DFT results

HSE06 on r2SCAN+rVV10 geometries gives a monolayer of NbOBr2 isostructural with NbOI2 (at +4% strain along the metal-oxygen chain axis with the other axis held, relaxed from a polar start) (remark: not checked against measurements) a 2D polarization (in-plane) of 221 pC/m and an effective charge from the dipole moment per metal atom divided by its polar displacement of 8.2 e.

HSE06 on r2SCAN+rVV10 geometries gives a monolayer of NbOCl2 isostructural with NbOI2 (at +4% biaxial strain, relaxed from a polar start) (remark: not checked against measurements) a 2D polarization (in-plane) of 224 pC/m and an effective charge from the dipole moment per metal atom divided by its polar displacement of 8.3 e.

HSE06 on r2SCAN+rVV10 geometries gives a single-layer NbOI2 sheet with the NbOI2-type lattice (at +2% strain along the metal-oxygen chain axis with the other axis held, relaxed from a polar start) (remark: not checked against measurements) a 2D polarization (in-plane) of 169 pC/m and an effective charge from the dipole moment per metal atom divided by its polar displacement of 8.6 e.

HSE06 on r2SCAN+rVV10 geometries predicts that an SnS-type monolayer of SnSe (at -2% strain along the zigzag axis with the other axis held, relaxed from a polar start) (remark: not checked against measurements) has a 2D polarization (in-plane) of 310 pC/m and an effective charge from the dipole moment per metal atom divided by its polar displacement of 5.1 e.

HSE06 on r2SCAN+rVV10 geometries predicts that a monolayer of GeS isostructural with SnS (at +4% biaxial strain, relaxed from a polar start) (remark: not checked against measurements) has a 2D polarization (in-plane) of 521 pC/m and an effective charge from the dipole moment per metal atom divided by its polar displacement of 3.6 e.

HSE06 on r2SCAN+rVV10 geometries gives a monolayer of SnTe isostructural with SnS (at +4% biaxial strain, relaxed from a polar start) (remark: not checked against measurements) a 2D polarization (in-plane) of 283 pC/m and an effective charge from the dipole moment per metal atom divided by its polar displacement of 4.9 e.

HSE06 on r2SCAN+rVV10 geometries predicts that a monolayer of GeSe isostructural with SnS (at +1% biaxial strain, relaxed from a polar start) (remark: not checked against measurements) has a 2D polarization (in-plane) of 483 pC/m and an effective charge from the dipole moment per metal atom divided by its polar displacement of 4.4 e.

HSE06 on r2SCAN+rVV10 geometries gives a single-layer SnS sheet with the SnS-type lattice (at +2% biaxial strain, relaxed from a polar start) (remark: not checked against measurements) a 2D polarization (in-plane) of 354 pC/m and an effective charge from the dipole moment per metal atom divided by its polar displacement of 4.0 e.